Computed values

Q: What does r2SCAN meta-GGA give for Ti6C4As (Cmcm)?
A: The theoretical Eg is 0.00 eV.

Task: estimate the HSE06 hybrid DFT result for monoclinic MgSiAsP (Cc).
Answer: theoretical Eg 1.86 eV

Task: estimate the HSE06 hybrid DFT result for half-Heusler BiNiEr (remark: 4f levels left out).
Answer: theoretical Eg 0.28 eV

Q: What does r2SCAN meta-GGA give for orthorhombic Ga2PdHo (Cmcm) (remark: 4f levels left out)?
A: The theoretical Eg is 0.00 eV.